Calculated properties

| Crystal | Space group | Case | Method | Remark | Result |
|---|---|---|---|---|---|
| alpha-Al₂O₃ | R-3c, no. 167 | N–Mg complex (N_{O}–Mg_{Al}), charge 0, spin 1, about C1 symmetry, nucleus: O with 3 Al at 1.83 to 1.94 Å and 1 Mg at 2.07 Å, 2.7 Å from the atom with the most spin | r2SCAN on HSE06 geometries | the sign means little, as η is near 1 | quadrupole coupling eQVzz/h of ¹⁷O 2.27 MHz |
| ferroelectric orthorhombic HfO₂ | - | Si–F complex (Si_{Hf}–F_{O}), charge 0, spin 1/2, on the O site with 3 Hf at a mean 2.10 Å, about C1 symmetry, nucleus: O with 3 Hf at 2.09 to 2.16 Å, 2.51 Å from the atom with the most spin | r2SCAN on HSE06 geometries | this charge is never the stable one; the electron may be partly the host's own | quadrupole coupling eQVzz/h of ¹⁷O 1.40 MHz; net spin on the atom (in its Voronoi cell) 0.044 electrons |